Simulation summary

HSE06 on r2SCAN geometries gives Ge (Fd-3m) with As on 1.85% of the Ge sites (8.1×10²⁰ cm⁻³) (periodic array of neutral dopants, at the undoped r2SCAN lattice, no spin-orbit coupling, conduction band edge taken at L) (remark: not checked against measurements) a dopant scattering potential for electrons (rms matrix element times cell volume, between states 0.64 Å⁻¹ apart and 0.25 eV from the band edge) of 72 eV Å³.

r²SCAN predicts that an O atom (bonded to 1 Ga and 3 Zn; 3.81 Å from the defect) at an O vacancy holding one H (charge -1; as H on metal; the missing O was bonded to 4 Zn; nearest metals Zn at 1.9 Å, Zn at 2.1 Å, Zn at 2.1 Å, Zn at 2.8 Å and Zn at 3.0 Å) in amorphous In-Ga-Zn oxide (In:Ga:Zn = 1:1:4) (remark: such values missed their lab check; a learned potential made the glass; it may ionize in a larger cell; metals trap two of the electrons, and in HSE06 such forms are almost never as stable as charge +1) has a quadrupole coupling C_Q of ¹⁷O of -1.45 MHz and a field-gradient asymmetry η of 0.60.

binary-encounter-Bethe (BEB) theory on Hartree-Fock orbitals with an ωB97M-V threshold gives gaseous As(NCO)3 (name: tris(isocyanato)arsine) (remark: not checked against measurements) an electron-impact ionization rate coefficient (Maxwellian electrons, kT = 2 eV) of 1.4e-16 m³/s, an electron-impact ionization rate coefficient (Maxwellian electrons, kT = 3 eV) of 1.4e-15 m³/s, an electron-impact ionization rate coefficient (Maxwellian electrons, kT = 5 eV) of 1.2e-14 m³/s and an electron-impact ionization rate coefficient (Maxwellian electrons, kT = 10 eV) of 7.4e-14 m³/s.

ωB97X-D3(BJ) predicts that gaseous ReOF2⁺ (triplet, cation of: difluorooxorhenium) (remark: a ground state's spin is unsure) has a harmonic wavenumber (mode 1 of 6 in ascending order) of 137 cm-1, a harmonic wavenumber (mode 2 of 6 in ascending order) of 178 cm-1, a harmonic wavenumber (mode 3 of 6 in ascending order) of 211 cm-1, a harmonic wavenumber (mode 4 of 6 in ascending order) of 777 cm-1, a harmonic wavenumber (mode 5 of 6 in ascending order) of 783 cm-1 and a harmonic wavenumber (mode 6 of 6 in ascending order) of 1166 cm-1.

GGA-PBEsol predicts that the Σ5 (310)[001] symmetric tilt grain boundary in rock-salt ZrN (remark: not checked against measurements) has a grain boundary energy of 2.136 J/m².

BEEF-vdW on rescaled rev-vdW-DF2 geometries gives the CoSi$_2$(110) slab with one I atom substituted at the Si site 3.8 Å below its Co/Si-terminated surface (remark: the same calculation in rev-vdW-DF2 missed its lab check on pure metals) a substitution energy (I taken from gaseous HI minus ½ H2, Si returned to solid Si) of 3.67 eV.

r2SCAN-D4//ωB97X-D3(BJ) gives the CH$_3$CH$_2$OH···SiCl(OSiH$_3$)$_3$ reactant complex on the gas-phase pathway to HCl + Si(OSiH$_3$)$_3$(OCH$_2$CH$_3$) (singlet; second reactant: a molecular model of a chloride; surface modeled: silica) (remark: not checked against measurements) an enthalpy at 298 K relative to the separated reactants of -28.4 kJ/mol.

r2SCAN-D4//ωB97X-D3(BJ) predicts that the gas-phase dissociative ionization e⁻ + TiMeF2 → TiMeF⁺ + F + 2 e⁻ (remark: not checked against measurements) has a thermochemical threshold energy at 0 K of 13.73 eV.

r2SCAN-D4//ωB97X-D3(BJ) gives the gas-phase dissociation MnH(CO)4 → MnH(CO)3 + CO (remark: not checked against measurements; the double hybrid and the other functionals disagree; a ground state's spin is unsure) a bond dissociation energy at 0 K of 1.91 eV.

r2SCAN+rVV10 gives a free-standing (100) film of 6 cation layers cut from polar orthorhombic (Pca21) ZrO2 (polar axis c, with 1 HF taken up on each face per 26 Å² cell) (remark: not checked against measurements; sensitive to the arrangement of H; the k-mesh can miss a band edge) an ionisation energy (mean of both faces) of 7.98 eV, an electron affinity (mean of both faces) of 3.51 eV and a calculated band gap (counting any surface states) of 4.47 eV.

r²SCAN predicts that IrSn4 (space group Ccce) (r2SCAN structure, axes c < a < b) has a ballistic conductance per area (across the (111) plane) of 0.405 ×10¹⁵ S/m².

ωB97M-V/SMD//B3LYP-D4 with no outer waters predicts that [NbOF$_3$(H$_2$O)$_2$]⁰(aq) (S = 0 state in a distorted octahedral environment) has a HOMO energy of -11.906 eV, a LUMO energy (may be a diffuse state) of 0.358 eV, a continuum solvation energy of -132.2 kJ/mol and a dipole moment of 12.58 D.